Computed values

## unsupported 6-cation-layer (010) slab cleaved from ferroelectric o-Hf0.5Zr0.5O2 (Pca21), polar axis c, Hf and Zr in alternate planes, with 2 H2O taken up on each face per 27 Å² cell
r²SCAN on r²SCAN+rVV10 geometries results
remark: not checked against measurements; sensitive to the arrangement of H
abs(E_vac(top face) − E_vac(bottom face)): 0.00 eV

## T-phase (P42/nmc) HfO2 (101) film with 3 layers of metal ions and vacuum on both sides, indexed on a 3.6 × 3.6 × 5.2 Å cell, with 4 H2O taken up on each face per 45 Å² cell
HSE06 on r²SCAN+rVV10 geometries results
remark: not checked against measurements; it may have no barrier to the lower form; sensitive to the arrangement of H; only metastable
abs(E_vac(top face) − E_vac(bottom face)): 0.00 eV
Δ(E_vac − E_VBM) relative to the bare film (bulk VBM, mean of the two faces): -1.93 eV

## antipolar o-ZrO2 (001) film (Pbca, freestanding, 6 cation layers thick), indexed on a 10.1 × 5.3 × 5.1 Å cell, with 5 H2O taken up on each face per 53 Å² cell
LDA on r²SCAN+rVV10 geometries results
remark: not checked against measurements; some molecules are loosely bound and turn easily; sensitive to the arrangement of H
abs(E_vac(top face) − E_vac(bottom face)): 1.02 eV

## theta-Al2O3 (100) slab model (space group C2/m, 6 cation layers, no substrate), indexed on a 11.8 × 2.9 × 5.6 Å cell, 2×1 cell, with 5 H2O taken up on each face per 33 Å² cell
PBEsol on r²SCAN+rVV10 geometries results
remark: not checked against measurements; some molecules are loosely bound and turn easily; sensitive to the arrangement of H
abs(E_vac(top face) − E_vac(bottom face)): 0.03 eV